Calculated properties

rhodium deposition on rhodium (211) via thermal ALD half-cycles of Rh(acac)(1,5-cod) and H2, doses: 10 Pa for 2 s then 100 Pa for 10 s, with 5 s purges, acac: acetylacetonate, cod: 1,5-cyclooctadiene | a mean-field microkinetic model on r²SCAN+rVV10//rev-vdW-DF2 (worse than guessing on published processes) (remark: this model missed its lab check; every site acts as a step edge in the model; the precursor already loosens a ligand as it lands; the model has no sink for the precursor's carbon, so any that stays limits growth; the slab's lower magnetic state isn't used; no growth of Rh; that may be false, as this functional puts deposition too far uphill) | net Rh growth per cycle (200 °C) 0.00 atoms/nm²